With PBEsol, we obtain for N(C) (site 7 of 7) in 21R-SiC (4.76% N doping) a lattice constant a of 3.076 Å, a lattice constant c of 52.75 Å, a mean distance from the doped site to its 4 nearest neighbours of 1.900 Å and a change in volume per atom of -0.601 %.

Calculations on a rutile-type ZnF2(110) slab (10.2 Å thin film) with r²SCAN yield an ionization potential of 8.3 eV.

Calculations on Cd(In) in LiSrIn3P4 (lithium strontium indium phosphide) [#215] (16.7% Cd doping) with PBE (remark: doubtful) yield a net spin moment of the cell of 0.001 μB and a largest spin moment on one atom of 0.000 μB.

With HSE06@PBE, we obtain for a KO3Cl phase II(11-20) slab [#160] (11.4 Å thin film) an electron affinity of 0.8 eV.

With PBEsol, we obtain for ordered Sn0.25Ge0.75 [#12] a density of states within about 0.2 eV of the Fermi level of 0.088 states/eV per atom.

With LDA, we obtain for a neutral Ge vacancy (next to 1 Ge and 3 Si) in SiGe [P-3m1] (under -1.2% of biaxial strain in the (0001) plane, 32-atom cell, Si-rich) (remark: doubtful: it includes the strain energy of another functional's geometry) a formation energy of 3.4 eV.

Calculations on Cl substituting for S (site 2 of 3) in Ga8Se5S3 [P1] (1 in 6) with LDA yield a calculated gap between filled and empty levels of 0.000 eV.

With PBEsol, we obtain for ZnCd5S6 (zinc cadmium sulfide) [#157] (remark: doubtful: it includes the strain energy of another functional's geometry) a formation energy of -0.7 eV per atom.